Computed values

r²SCAN+rVV10, for the best-conducting or the mean polarisation run on LiAg4SbO4 in P2/c finished: lowest plasmon energy for the electric field along the most conductive direction or averaged over directions = 1.78 eV
r²SCAN+rVV10, for the best-conducting or the mean polarisation run on KTh2Se6 in Immm (remark: above a zero of ε1 at 2.55 eV that is too damped to count) finished: lowest plasmon energy for the electric field along the most conductive direction or averaged over directions = 14.71 eV